Relaxed structures from a DFT study of interstitial H near the interface of orthorhombic HfO2(100) on amorphous SiO2

They can include metastable forms and reference structures, such as a clean host or a free molecule. Learned potentials proposed many of the starting structures, and made any amorphous part.

A periodic cell (HHf50O174Si37, charge -1), relaxed in r2SCAN:
262
Lattice="11.2608 0 0 0.0512 11.2991 0 0 0 25.829" pbc="T T T"
O 11.125 10.222 0.004
O 2.868 5.994 0.142
O 6.697 1.052 0.166
O 4.924 7.619 0.196
O 9.258 1.891 0.295
O 0.335 6.749 0.298
O 7.224 8.832 0.266
O 4.841 4.111 0.419
O 2.417 10.894 0.366
Hf 2.388 1.825 0.956
Hf 9.06 4.093 0.96
Hf 1.085 4.949 0.975
Hf 11.236 8.568 1.149
Hf 3.518 9.273 1.06
Hf 4.602 5.85 1.286
Hf 6.795 10.662 1.274
Hf 10.405 0.608 1.447
Hf 5.854 2.766 1.371
Hf 8.182 7.359 1.389
O 4.211 1.555 1.772
O 10.857 3.658 1.836
O 8.748 10.683 1.75
O 6.545 6.166 1.853
O 1.829 8.399 1.86
O 0.939 1.069 2.444
O 7.66 3.28 2.427
O 2.007 3.36 2.44
O 5.278 10.005 2.361
O 9.886 7.879 2.508
O 3.18 5.529 2.632
O 8.851 5.563 2.553
O 4.107 7.831 2.598
O 11.002 10.17 2.649
O 6.437 0.966 2.768
O 0.713 6.083 2.913
O 5.279 3.963 3.019
O 7.47 8.609 2.998
O 2.995 10.645 3
O 9.751 1.586 3.124
Hf 4.561 0.455 3.606
Hf 0.251 2.824 3.619
Hf 7.026 5.065 3.639
Hf 2.394 7.275 3.607
Hf 9.275 9.62 3.695
Hf 5.58 8.498 3.907
Hf 3.43 4.05 4.026
Hf 10.268 6.248 3.993
Hf 1.245 10.827 3.979
Hf 7.892 1.768 4.074
O 5.706 6.41 4.401
O 3.529 1.953 4.462
O 10.303 4.222 4.505
O 1.217 8.741 4.469
O 8.092 10.982 4.536
O 0.518 1.276 5.005
O 7.244 3.537 5.046
O 9.578 8.008 4.978
O 5.063 10.286 4.987
O 2.733 5.787 5.09
O 1.669 3.523 5.206
O 8.408 5.812 5.176
O 3.866 8.04 5.203
O 10.651 10.353 5.254
O 6.291 1.196 5.457
O 9.18 2.074 5.723
O 4.641 4.224 5.736
O 0.189 6.505 5.705
O 6.653 8.561 5.675
O 2.479 11.04 5.687
Hf 4.581 6.319 6.247
Hf 0.069 8.601 6.243
Hf 2.3 1.794 6.258
Hf 9.062 4.103 6.284
Hf 6.977 10.566 6.27
H 8.556 9.359 6.434
Hf 10.31 0.693 6.635
Hf 1.369 5.122 6.645
Hf 8.124 7.464 6.572
Hf 3.676 9.647 6.585
Hf 5.841 2.81 6.676
O 6.402 6.215 7.099
O 1.902 8.542 7.105
O 4.076 1.727 7.191
O 10.902 3.987 7.154
O 8.538 11.251 7.434
O 0.844 1.14 7.57
O 7.627 3.434 7.678
O 3.152 5.674 7.661
O 9.936 7.912 7.672
O 5.419 10.248 7.653
O 8.754 5.699 7.807
O 4.27 7.973 7.829
O 10.946 10.207 7.769
O 2.006 3.398 7.913
O 6.359 1.328 8.15
O 0.781 6.229 8.348
O 7.478 8.596 8.338
O 5.232 3.998 8.41
O 3.056 10.754 8.35
O 9.802 1.851 8.464
Hf 2.498 7.419 8.839
Hf 9.178 9.739 8.81
Hf 0.212 2.936 8.945
Hf 6.918 5.211 8.866
Hf 4.672 0.643 8.975
Hf 1.204 10.805 9.109
Hf 10.175 6.432 9.174
Hf 7.92 1.888 9.316
Hf 3.436 4.055 9.328
Hf 5.659 8.704 9.299
O 1.196 8.744 9.621
O 5.683 6.604 9.676
O 10.299 4.373 9.837
O 3.53 1.993 10.002
O 0.676 1.255 10.06
O 8.275 11.217 10.052
O 2.728 5.837 10.229
O 9.538 8.189 10.219
O 5.1 10.448 10.293
O 10.675 10.379 10.311
O 7.281 3.698 10.359
O 8.375 5.977 10.367
O 3.856 8.183 10.508
O 1.6 3.561 10.622
O 6.188 1.444 10.723
O 11.265 6.59 11.005
O 6.943 8.931 10.974
O 4.647 4.309 11.051
O 2.248 10.832 11.079
O 9.11 2.22 11.171
Hf 4.451 6.394 11.416
Hf 0.129 8.678 11.402
Hf 2.156 1.572 11.492
Hf 8.996 4.274 11.457
Hf 9.894 0.411 11.653
Hf 6.708 10.938 11.713
Hf 1.217 5.284 11.823
Hf 8.207 7.554 11.81
Hf 5.893 3.03 12.098
O 6.369 6.346 12.141
O 1.819 8.253 12.276
Hf 3.352 9.509 12.252
O 10.804 4.01 12.496
O 0.266 1.491 12.569
O 8.431 11.06 12.654
O 3 5.808 12.801
O 3.454 0.989 12.94
O 9.874 8.172 12.859
O 10.966 10.308 12.899
O 8.763 5.801 12.957
O 4.607 7.728 13.14
O 5.166 10.353 13.099
O 6.072 1.276 13.198
O 1.878 3.277 13.244
O 7.455 3.794 13.201
Si 0.261 2.877 13.374
Si 6.09 7.216 13.55
O 7.283 8.255 13.539
O 4.516 3.412 13.574
Si 4.76 0.509 13.788
O 0.792 5.866 13.755
Si 10.318 9.275 13.984
Si 7.803 5.145 14.109
O 2.726 9.873 14.143
Si 2.276 6.128 14.288
Si 3.139 3.509 14.361
O 6.47 5.995 14.601
O 10.972 2.682 14.836
O 0.325 8.726 14.812
Si 1.904 8.927 15.137
O 9.193 9.61 15.103
O 2.873 4.888 15.153
O 2.558 7.44 15.162
O 4.699 0.658 15.422
O 8.691 4.966 15.449
O 2.811 2.356 15.462
O 0.374 0.292 15.939
Si 11.018 1.76 16.157
Si 4.047 1.832 16.356
O 9.494 7.347 16.409
O 5.006 3.153 16.52
O 9.47 1.555 16.584
Si 9.201 8.938 16.588
Si 9.391 5.761 16.682
O 1.832 9.525 16.669
O 10.79 5.015 17.028
Si 0.589 10.457 17.111
O 0.549 2.619 17.277
O 7.459 3.087 17.275
O 7.776 9.142 17.393
O 10.442 9.655 17.375
Si 5.998 3.585 17.718
Si 8.653 2.176 17.826
O 3.623 1.413 17.873
Si 11.056 3.802 18.083
O 6.059 5.16 18.125
O 8.603 5.562 18.066
O 0.919 11.29 18.466
O 8.001 0.971 18.669
O 9.697 3.099 18.668
Si 7.066 8.9 18.857
O 5.535 2.752 19.025
Si 7.315 5.799 18.97
O 5.45 9.046 19.147
Si 4.227 1.855 19.328
O 0.698 4.303 19.3
O 7.3 7.369 19.269
O 1.278 6.886 19.658
Si 8.417 0.084 19.948
O 7.784 9.927 19.88
Si 0.339 10.936 19.931
O 10.048 11.26 20.005
O 4.695 0.537 20.112
O 0.547 9.357 20.067
Si 1.17 5.417 20.338
O 3.281 2.66 20.39
O 7.462 5.048 20.387
O 3.079 8.711 20.398
Si 1.543 8.214 20.554
Si 4.69 8.772 20.578
O 2.636 5.101 20.91
O 0.992 0.478 21.099
O 5.081 4.353 21.187
O 7.974 0.87 21.263
O 5.2 7.419 21.31
Si 3.569 3.906 21.425
O 0.174 5.49 21.616
Si 4.678 0.173 21.695
Si 6.586 4.611 21.669
O 5.079 9.906 21.674
O 1.059 7.905 22.073
O 7.233 3.256 22.239
O 3.25 0.41 22.347
Si 7.227 1.662 22.417
Si 1.683 0.675 22.533
O 5.725 1.082 22.523
O 6.507 5.763 22.807
Si 0.444 6.577 22.798
Si 5.463 7.006 22.861
O 3.388 3.676 23.023
O 1.401 2.156 23.122
O 4.077 6.664 23.6
O 10.343 6.713 23.645
O 1.202 10.899 23.631
O 6.166 8.207 23.715
O 8.063 1.387 23.776
O 1.613 6.161 23.815
Si 2.519 2.847 24.125
Si 2.812 6.923 24.62
O 3.305 1.716 24.941
O 2.633 8.454 25.103
Si 10.133 6.399 25.241
Si 5.854 8.665 25.219
Si 1.114 11.069 25.223
Si 7.883 1.903 25.272
O 1.877 3.566 25.484
O 10.627 4.757 25.511
O 7.389 3.402 25.619
O 5.179 10.088 25.589
O 0.569 1.236 25.752
O 8.583 5.859 25.786
O 9.626 7.951 25.802

A periodic cell (HHf50O174Si37, net moment 1 μB), relaxed in r2SCAN:
262
Lattice="11.2608 0 0 0.0512 11.2991 0 0 0 25.829" pbc="T T T"
O 9.628 7.987 0.011
O 11.145 10.234 0.037
O 6.689 1.084 0.138
O 2.86 6.022 0.164
O 4.928 7.636 0.196
O 9.254 1.913 0.3
O 0.325 6.776 0.329
O 7.224 8.85 0.263
O 4.834 4.138 0.421
O 2.433 10.922 0.382
Hf 2.392 1.85 0.946
Hf 9.062 4.122 0.95
Hf 1.075 4.964 0.953
Hf 3.53 9.292 1.053
Hf 11.229 8.588 1.196
Hf 6.79 10.694 1.249
Hf 4.605 5.878 1.283
Hf 10.409 0.622 1.438
Hf 5.861 2.794 1.353
Hf 8.179 7.388 1.404
O 4.211 1.591 1.785
O 10.856 3.685 1.835
O 8.738 10.711 1.751
O 6.546 6.181 1.863
O 1.838 8.433 1.879
O 0.941 1.09 2.448
O 7.66 3.324 2.414
O 2.011 3.4 2.43
O 5.294 10.057 2.382
O 8.849 5.59 2.574
O 4.147 7.875 2.603
O 9.869 7.907 2.56
O 6.454 1.014 2.721
O 3.209 5.572 2.663
O 10.971 10.201 2.675
O 0.705 6.098 2.938
O 5.286 3.991 3.033
O 7.45 8.637 2.994
O 3.007 10.67 3.036
O 9.76 1.626 3.117
Hf 4.582 0.512 3.601
Hf 0.264 2.843 3.606
Hf 7.024 5.097 3.637
Hf 2.403 7.307 3.6
Hf 9.219 9.662 3.721
Hf 5.589 8.557 3.927
Hf 7.911 1.819 4.006
Hf 3.419 4.07 4.024
Hf 10.265 6.277 4.013
Hf 1.246 10.835 3.973
O 5.774 6.509 4.446
O 3.476 1.965 4.457
O 10.291 4.213 4.512
O 1.181 8.738 4.471
O 8.055 11.071 4.527
O 0.501 1.286 5.016
O 7.27 3.563 5.046
O 5.067 10.304 5.017
O 2.729 5.807 5.114
O 9.523 8.069 5.055
O 1.665 3.536 5.213
O 8.428 5.802 5.199
O 3.775 8.082 5.15
O 6.132 1.319 5.298
O 10.651 10.346 5.254
O 4.66 4.271 5.716
O 0.158 6.498 5.734
O 7.025 8.832 5.661
O 2.449 11.035 5.715
O 9.107 2.014 5.761
Hf 4.56 6.393 6.25
H 5.793 8.164 6.187
Hf 0.07 8.602 6.248
Hf 2.292 1.792 6.264
Hf 9.072 4.062 6.28
Hf 6.824 10.913 6.28
Hf 10.318 0.632 6.604
Hf 5.824 2.897 6.648
Hf 1.37 5.113 6.649
Hf 8.134 7.359 6.609
Hf 3.636 9.632 6.596
O 6.414 6.149 7.101
O 1.896 8.518 7.125
O 4.111 1.73 7.171
O 10.898 3.938 7.156
O 8.633 10.791 7.169
O 0.831 1.127 7.583
O 9.876 7.919 7.64
O 5.407 10.193 7.631
O 7.61 3.423 7.706
O 3.156 5.644 7.683
O 8.766 5.652 7.822
O 10.988 10.172 7.803
O 6.501 1.152 7.936
O 1.989 3.372 7.911
O 4.223 7.951 7.862
O 7.496 8.496 8.327
O 9.737 1.732 8.427
O 5.238 3.917 8.433
O 0.764 6.216 8.351
O 3.069 10.772 8.359
Hf 4.72 0.641 8.932
Hf 0.184 2.873 8.929
Hf 6.916 5.193 8.895
Hf 2.481 7.392 8.87
Hf 9.183 9.701 8.863
Hf 1.217 10.783 9.127
Hf 10.175 6.394 9.184
Hf 7.897 1.918 9.329
Hf 3.411 4.03 9.33
Hf 5.675 8.666 9.28
O 1.195 8.727 9.644
O 5.661 6.567 9.67
O 10.271 4.323 9.817
O 8.214 11.205 9.932
O 3.508 1.945 9.963
O 0.623 1.216 10.091
O 2.711 5.814 10.248
O 9.557 8.139 10.222
O 5.127 10.43 10.23
O 10.657 10.344 10.335
O 7.267 3.697 10.394
O 8.373 5.95 10.377
O 3.864 8.166 10.523
O 6.146 1.449 10.589
O 1.59 3.528 10.601
O 6.959 8.909 10.95
O 4.624 4.284 11.044
O 11.257 6.54 11.015
O 9.1 2.191 11.143
O 2.244 10.807 11.098
Hf 4.439 6.379 11.427
Hf 0.126 8.641 11.424
Hf 2.166 1.548 11.487
Hf 9.003 4.257 11.476
Hf 6.707 10.924 11.636
Hf 9.955 0.409 11.66
Hf 1.229 5.25 11.84
Hf 8.206 7.533 11.827
Hf 5.888 3.038 12.085
O 6.359 6.33 12.14
O 1.816 8.207 12.283
Hf 3.343 9.474 12.278
O 10.81 3.974 12.497
O 0.286 1.471 12.599
O 8.441 11.022 12.557
O 3.007 5.784 12.816
O 3.473 0.99 12.923
O 9.871 8.156 12.87
O 10.974 10.287 12.913
O 8.762 5.782 12.963
O 6.089 1.253 13.097
O 5.176 10.341 13.051
O 1.898 3.269 13.234
O 7.457 3.778 13.202
O 4.603 7.713 13.151
Si 0.283 2.863 13.397
O 7.277 8.235 13.535
O 4.539 3.402 13.571
Si 6.085 7.195 13.557
Si 4.789 0.499 13.748
O 0.797 5.831 13.765
Si 10.321 9.256 14
Si 7.804 5.126 14.123
O 2.726 9.846 14.154
Si 2.279 6.101 14.307
Si 3.159 3.489 14.363
O 6.466 5.973 14.601
O 0.329 8.697 14.815
O 11.005 2.683 14.86
O 9.193 9.604 15.107
O 2.884 4.861 15.162
O 2.559 7.416 15.174
Si 1.904 8.903 15.158
O 4.757 0.665 15.376
O 2.835 2.32 15.443
O 8.697 4.96 15.455
O 0.392 0.287 15.955
Si 11.034 1.754 16.181
Si 4.081 1.812 16.337
O 9.494 7.344 16.406
O 5.015 3.151 16.499
O 9.48 1.549 16.582
Si 9.2 8.934 16.598
Si 9.395 5.759 16.691
O 1.832 9.507 16.68
O 10.791 5.006 17.032
Si 0.596 10.449 17.127
O 0.556 2.615 17.305
O 7.462 3.085 17.25
O 7.775 9.142 17.396
O 10.445 9.652 17.376
Si 6.005 3.589 17.701
O 3.663 1.381 17.85
Si 8.647 2.17 17.815
Si 11.045 3.799 18.099
O 6.065 5.163 18.107
O 8.607 5.567 18.074
O 0.935 11.274 18.482
O 7.982 0.966 18.65
O 9.682 3.093 18.667
Si 7.059 8.905 18.862
O 5.541 2.759 19.008
Si 7.31 5.803 18.967
O 5.444 9.056 19.147
Si 4.239 1.853 19.312
O 0.663 4.307 19.328
O 7.287 7.372 19.269
O 1.253 6.891 19.669
Si 8.406 0.093 19.937
O 7.78 9.932 19.883
Si 0.326 10.935 19.94
O 10.04 11.283 19.982
O 4.712 0.55 20.118
O 0.511 9.354 20.088
O 3.277 2.665 20.355
O 7.453 5.051 20.384
Si 1.146 5.425 20.354
O 3.061 8.728 20.375
Si 1.531 8.223 20.556
Si 4.67 8.782 20.569
O 2.616 5.102 20.911
O 0.974 0.47 21.115
O 7.969 0.888 21.248
O 5.067 4.363 21.167
O 5.171 7.425 21.307
Si 3.558 3.906 21.4
O 0.162 5.509 21.644
Si 4.678 0.179 21.699
Si 6.568 4.617 21.661
O 5.054 9.908 21.676
O 1.083 7.916 22.088
O 7.207 3.263 22.241
O 3.25 0.438 22.345
Si 7.225 1.669 22.411
Si 1.68 0.676 22.537
O 5.734 1.066 22.541
O 6.485 5.769 22.802
Si 0.442 6.603 22.813
Si 5.446 7.016 22.855
O 3.383 3.671 23.002
O 1.39 2.153 23.134
O 4.066 6.679 23.612
O 1.218 10.897 23.647
O 10.344 6.768 23.664
O 6.159 8.216 23.708
O 8.083 1.411 23.765
O 1.596 6.179 23.848
Si 2.516 2.858 24.111
Si 2.807 6.943 24.631
O 3.311 1.742 24.947
O 2.637 8.475 25.122
Si 5.858 8.677 25.21
Si 1.128 11.077 25.233
Si 7.889 1.93 25.256
Si 10.132 6.44 25.252
O 1.872 3.585 25.472
O 10.624 4.789 25.503
O 7.396 3.43 25.611
O 5.181 10.101 25.592
O 0.573 1.246 25.756
O 8.585 5.895 25.799

A periodic cell (HHf50O174Si37, net moment 1 μB), relaxed in r2SCAN:
262
Lattice="11.2608 0 0 0.0512 11.2991 0 0 0 25.829" pbc="T T T"
O 9.616 7.99 0.018
O 11.135 10.236 0.033
O 6.679 1.088 0.135
O 2.851 6.022 0.16
O 4.922 7.631 0.181
O 9.245 1.91 0.301
O 0.315 6.777 0.33
O 7.213 8.846 0.275
O 4.828 4.136 0.415
O 2.425 10.922 0.374
Hf 2.386 1.85 0.944
Hf 1.064 4.961 0.949
Hf 9.054 4.121 0.953
Hf 3.521 9.29 1.033
Hf 11.217 8.592 1.196
Hf 6.779 10.697 1.244
Hf 4.597 5.876 1.277
Hf 10.404 0.622 1.437
Hf 5.853 2.794 1.352
Hf 8.17 7.39 1.419
O 4.206 1.59 1.782
O 10.849 3.676 1.832
O 8.727 10.708 1.756
O 6.535 6.186 1.866
O 1.827 8.437 1.869
O 0.938 1.088 2.447
O 7.654 3.321 2.413
O 2.006 3.398 2.428
O 5.276 10.056 2.36
O 8.839 5.589 2.582
O 4.131 7.864 2.574
O 9.863 7.909 2.572
O 6.449 1.006 2.722
O 3.205 5.568 2.661
O 10.965 10.205 2.669
O 0.69 6.086 2.933
O 5.283 3.993 3.028
O 7.44 8.633 3.029
O 3.002 10.665 3.033
O 9.755 1.619 3.121
Hf 4.574 0.503 3.598
Hf 0.266 2.839 3.605
Hf 7.014 5.098 3.642
Hf 2.385 7.3 3.586
Hf 9.217 9.668 3.72
Hf 5.543 8.535 3.903
Hf 7.906 1.817 4.002
Hf 3.417 4.07 4.026
Hf 10.26 6.275 4.019
Hf 1.244 10.829 3.973
O 5.772 6.518 4.445
O 3.48 1.965 4.452
O 10.293 4.208 4.509
O 1.146 8.73 4.455
O 8.04 11.057 4.543
O 0.502 1.282 5.015
O 7.276 3.563 5.041
O 5.093 10.303 5.01
O 2.716 5.799 5.112
O 3.709 8.084 5.105
O 9.498 8.081 5.076
O 1.667 3.528 5.215
O 8.435 5.792 5.21
O 6.13 1.338 5.295
O 10.647 10.349 5.253
O 4.672 4.282 5.704
O 0.146 6.496 5.74
O 2.464 11.029 5.702
O 9.101 2.003 5.761
O 6.983 8.803 5.757
H 6.067 8.439 6.141
Hf 4.554 6.418 6.235
Hf 0.08 8.605 6.247
Hf 2.299 1.78 6.258
Hf 9.081 4.045 6.278
Hf 6.83 10.964 6.298
Hf 10.325 0.631 6.606
Hf 5.82 2.917 6.645
Hf 8.197 7.322 6.642
Hf 3.666 9.61 6.58
Hf 1.375 5.111 6.651
O 6.42 6.209 7.107
O 1.899 8.515 7.122
O 4.119 1.739 7.169
O 10.903 3.931 7.153
O 8.638 10.793 7.178
O 0.838 1.127 7.581
O 5.43 10.194 7.631
O 7.609 3.434 7.702
O 3.158 5.648 7.687
O 9.912 7.915 7.666
O 8.783 5.648 7.83
O 10.994 10.177 7.803
O 6.508 1.16 7.934
O 1.994 3.373 7.911
O 4.232 7.954 7.858
O 7.523 8.488 8.35
O 3.082 10.773 8.35
O 9.741 1.742 8.426
O 5.242 3.936 8.429
O 0.773 6.206 8.358
Hf 4.721 0.643 8.93
Hf 0.193 2.876 8.929
Hf 6.915 5.206 8.89
Hf 2.489 7.394 8.868
Hf 9.192 9.705 8.872
Hf 1.232 10.781 9.122
Hf 10.194 6.396 9.204
Hf 7.903 1.928 9.333
Hf 3.412 4.043 9.326
Hf 5.689 8.667 9.283
O 1.2 8.727 9.645
O 5.664 6.572 9.677
O 10.28 4.325 9.823
O 8.226 11.213 9.938
O 3.516 1.949 9.961
O 0.636 1.218 10.084
O 9.568 8.146 10.238
O 5.139 10.435 10.227
O 2.716 5.821 10.254
O 10.669 10.35 10.337
O 7.272 3.706 10.391
O 8.38 5.957 10.38
O 3.873 8.173 10.524
O 6.153 1.456 10.587
O 1.598 3.532 10.602
O 4.627 4.29 11.043
O 11.267 6.544 11.026
O 6.965 8.915 10.958
O 9.103 2.197 11.144
O 2.254 10.809 11.094
Hf 4.443 6.386 11.432
Hf 0.134 8.649 11.43
Hf 2.172 1.552 11.482
Hf 9.006 4.262 11.479
Hf 6.713 10.93 11.637
Hf 9.956 0.412 11.659
Hf 1.238 5.251 11.847
Hf 8.213 7.538 11.833
Hf 5.891 3.044 12.081
O 6.364 6.335 12.143
O 1.825 8.212 12.287
Hf 3.35 9.479 12.281
O 10.814 3.978 12.499
O 0.292 1.475 12.592
O 8.445 11.026 12.561
O 3.014 5.787 12.822
O 3.476 0.991 12.921
O 9.88 8.158 12.876
O 10.978 10.292 12.916
O 8.767 5.786 12.967
O 6.092 1.259 13.095
O 5.183 10.346 13.051
O 1.901 3.273 13.235
O 7.46 3.782 13.2
O 4.608 7.718 13.155
Si 0.287 2.864 13.396
O 7.284 8.237 13.543
O 4.542 3.404 13.57
Si 6.09 7.198 13.561
Si 4.793 0.503 13.747
O 0.804 5.834 13.771
Si 10.328 9.261 14.004
Si 7.806 5.128 14.124
O 2.734 9.849 14.159
Si 2.285 6.103 14.313
Si 3.163 3.491 14.364
O 6.469 5.975 14.603
O 0.336 8.702 14.819
O 11.006 2.679 14.857
O 9.198 9.608 15.11
O 2.89 4.862 15.166
O 2.566 7.419 15.179
Si 1.911 8.907 15.162
O 4.761 0.667 15.375
O 2.836 2.32 15.441
O 8.699 4.957 15.456
O 0.391 0.285 15.955
Si 11.034 1.753 16.18
Si 4.082 1.813 16.337
O 9.494 7.343 16.404
O 5.014 3.151 16.499
O 9.48 1.548 16.581
Si 9.202 8.934 16.6
Si 9.396 5.758 16.692
O 1.837 9.51 16.685
O 10.792 5.007 17.034
Si 0.597 10.448 17.128
O 0.555 2.615 17.303
O 7.461 3.083 17.251
O 7.776 9.141 17.396
O 10.448 9.648 17.379
Si 6.005 3.587 17.702
O 3.662 1.381 17.849
Si 8.647 2.168 17.815
Si 11.045 3.798 18.099
O 6.065 5.162 18.106
O 8.608 5.566 18.074
O 0.932 11.276 18.482
O 7.983 0.964 18.65
O 9.682 3.092 18.666
Si 7.058 8.903 18.861
O 5.54 2.756 19.008
Si 7.31 5.802 18.967
O 5.442 9.055 19.146
Si 4.237 1.852 19.312
O 0.66 4.306 19.33
O 7.286 7.37 19.267
O 1.25 6.89 19.671
Si 8.405 0.09 19.937
O 7.779 9.93 19.882
Si 0.325 10.936 19.94
O 10.038 11.281 19.985
O 4.707 0.548 20.118
O 0.513 9.355 20.089
O 3.274 2.665 20.355
O 7.452 5.05 20.383
Si 1.141 5.425 20.357
O 3.06 8.724 20.38
Si 1.529 8.221 20.559
Si 4.67 8.779 20.57
O 2.609 5.1 20.916
O 0.974 0.475 21.112
O 7.964 0.885 21.248
O 5.064 4.362 21.163
O 5.173 7.423 21.305
Si 3.555 3.906 21.4
O 0.153 5.511 21.644
Si 4.675 0.177 21.699
Si 6.565 4.614 21.659
O 5.054 9.906 21.676
O 1.076 7.916 22.09
O 7.204 3.26 22.238
O 3.246 0.431 22.346
Si 7.221 1.667 22.41
Si 1.677 0.677 22.535
O 5.729 1.066 22.54
O 6.482 5.763 22.801
Si 0.433 6.603 22.815
Si 5.446 7.012 22.853
O 3.384 3.67 23.002
O 1.389 2.155 23.131
O 4.061 6.677 23.605
O 1.207 10.9 23.643
O 10.336 6.771 23.668
O 6.165 8.208 23.706
O 8.078 1.41 23.764
O 1.589 6.175 23.845
Si 2.514 2.858 24.11
Si 2.802 6.939 24.625
O 3.307 1.742 24.946
O 2.631 8.473 25.11
Si 5.857 8.673 25.205
Si 1.117 11.08 25.229
Si 7.882 1.932 25.254
Si 10.121 6.443 25.257
O 1.866 3.584 25.47
O 10.614 4.789 25.503
O 7.392 3.432 25.609
O 5.178 10.098 25.575
O 0.565 1.248 25.755
O 8.577 5.898 25.811
